{"compound": "monoclinic ZrO₂(1̄11) hydroxylated to 4.5 bridged OH groups/nm²", "system": "surface Zr atom (bonded to 6 O; 1.9 Å below the adsorbate-free surface's top heavy atom) beside the adsorbed product of the step O-H* + (O)2Zr(NMe2)2* → (O)3Zr(NMe2)* + HNMe2 (earlier: Zr(NMe2)4 binds at O-H and loses NMe2 as HNMe2, then the grafted group loses NMe2 as HNMe2 to another O-H), adsorbed at an areal density of 0.75/nm²", "method": "r²SCAN ΔSCF on r²SCAN+rVV10 geometries", "remark": "its lab check passed, but had no case like this; the product may have lower forms; less sure for a transition metal in a compound", "Zr 3d5/2 binding energy shift relative to the substrate peak [eV]": -0.06, "Zr 3d5/2 XPS shift due to initial-state effects, measured from the substrate's own peak [eV]": -0.17, "core-hole screening contribution to the Zr 3d5/2 BE shift relative to the substrate signal [eV]": 0.11}